First-principles data

B₂NP [P3m1, no. 156], +1.8% shear, axes [112̄0] and [11̄00] | GGA-PBEsol | B0: 221 GPa
ordered CdS₀.₅Te₀.₅ [P4̄m2, no. 115] | r²SCAN+rVV10 | electron band mass: 0.11 mₑ
galena (PbS) [Fm-3m], +2.4% biaxial strain in the (001) plane | r2SCAN meta-GGA | mass per unit volume: 7.149 g/cm^3 | average nearest-neighbour interatomic distance: 2.969 angstrom | minimum first-shell distance around S: 2.969 angstrom | distance from S to its farthest first-shell neighbor: 3.059 angstrom | lattice strain Δd/d0 of the (001) planes: -0.604 %; vs experiment: unstrained PbS (cubic, Fm-3m): density 7.5 g/cm³
SnCaN₂ [R3̄m, no. 166] | GGA-PBEsol (remark: without LO-TO splitting) | highest phonon wavenumber at q = 0 (without LO–TO splitting): 791 1/cm
Nb | r2SCAN meta-GGA | λ: 1.581 | electron MFP at 300 K: 2.395 nm; vs experiment: electron–phonon coupling constant 0.96 (by McMillan's formula, from Tc with mu* = 0.13)
zinc-blende ZnSe [F-43m], +3% biaxial strain in the (110) plane, other dimensions held | HSE03 | calculated lowest direct bandgap: 1.940 eV; vs experiment: unstrained ZnSe (zincblende, F-43m): band gap 2.67 eV
TiCl2 [Fm-3m] | GGA-PBE | highest spin moment of any atom: 1.636 Bohr magnetons
α-Sc, -1.5% uniaxial strain parallel to [0001] | GGA-PBEsol | lattice parameter along the a axis: 3.287 angstrom | lattice parameter c: 5.006 angstrom | mass per unit volume: 3.188 g/cm^3 | average nearest-neighbour interatomic distance: 3.141 angstrom | minimum first-shell distance around Sc: 3.141 angstrom | distance from Sc to its farthest first-shell neighbor: 3.287 angstrom; vs experiment: unstrained Sc (hcp, P63/mmc): a = 3.31, c = 5.26 Å (298 K); unstrained Sc (hex, P63/mmc): density 2.99 g/cm³
AlAs, ε_biax = -2.4% in the (110) plane | GGA-PBEsol | mass per unit volume: 3.826 g/cm^3 | average nearest-neighbour interatomic distance: 2.421 angstrom | minimum first-shell distance around Al: 2.421 angstrom | distance from Al to its farthest first-shell neighbor: 2.443 angstrom | lattice strain Δd/d0 of the (110) planes: 1.671 %; vs experiment: unstrained AlAs (F-43m): density 3.72 g/cm³
PtCu3 [Pm-3m] | PET-OMAD-S (machine-learned potential) (remark: without LO-TO splitting) | highest phonon wavenumber at q = 0 (without LO–TO splitting): 234 1/cm
MgO, ε_biax = -1% in the (110) plane | GGA-PBEsol | mass per unit volume: 3.645 g/cm^3 | average nearest-neighbour interatomic distance: 2.084 angstrom | minimum first-shell distance around Mg: 2.084 angstrom | distance from Mg to its farthest first-shell neighbor: 2.099 angstrom | lattice strain Δd/d0 of the (110) planes: 0.437 %; vs experiment: unstrained MgO (Fm-3m): density 3.58 g/cm³ (Irtran 5)
TiAl3-type Ga₃Ta, ε_biax = +1.2% in the (001) plane | GGA-PBEsol | lattice strain Δd/d0 of the (001) planes: -0.600 %